At the PET-OMat-S (machine-learned potential) level, cubic potassium manganese fluoride ((001)-plane biaxial strain: -2%) shows an energy relative to the unstrained structure of 5.127 meV atom⁻¹ and an average in-plane stress (σxx + σyy)/2 (tensile > 0) of -2.764 GPa.